Compound; Symmetry; Theory; Mean electron effective mass [m_e]
Bi4S4I3Cl; Cm, monoclinic; PBEsol+D3(BJ); 0.59